Calculated properties

DFT-PBEsol run on HfVSi in P4/nmm finished: square-wire resistivity ρ (w = 8 nm, T = 300 K) = 31.5 μΩ-cm